Calculated properties

r2SCAN gives Y2Hf3CN4(10-110) surface (R-3m) an adsorption energy of the undissociated NH3 molecule with the r²SCAN meta-GGA of -0.75 eV.
r²SCAN+rVV10 predicts that Ba4O3(01-15) surface (R-3m) has a surface energy of 0.4 J/m².